First-principles data

crystal; case; functional; remark; stable charge across the gap of GaN [e]
oxygen vacancy (V_O) in the vicinity of the HfO2/GaN(0001) interface; 3.5 Å into the amorphous HfO2 from interface 2, the N face, (000-1), of GaN against HfO2, at a site bonded to 4 Hf; r²SCAN; "one site in one model; shallow levels aren't counted; includes a wider rearrangement of the stack; a nearby site is lower; a lower state of another sort isn't counted; a lower structure may be missing"; 2